SiO2/4H-SiC stack with (0001) and (000-1) interfaces, O atom (bonded to 3 Si at 1.74 to 1.81 Å; 4.7 Å from the defect's centre; 5.6 Å into the amorphous SiO2 from the interface at the C face (000-1) of 4H-SiC) at an O vacancy (charge +2; 2.5 Å into the amorphous SiO2 from the interface at the C face (000-1) of 4H-SiC) in a stack
functional: PBEsol ΔSCF on HSE06 geometries
remark: atoms' shifts narrowly missed their lab check; one small model of the interface; atoms move off their sites
O 1s CLS, screening part (ref. mean line inside defect-free a-SiO2): -0.38 eV

hydroxylated wurtzite ZnO(0001), with 5.6 bridging OH per nm², O atom (in OH; bonded to H, and to 3 Zn of the surface) of reacted HCOOH (split into OH (on Zn) and CHO (on O and Zn)), coverage 0.92 per nm²
functional: r2SCAN ΔSCF on r2SCAN+rVV10 geometries
remark: the slab has an unscreened polarization field; other products may be lower
relaxation contribution to the O 1s chemical shift with respect to the substrate peak: 1.08 eV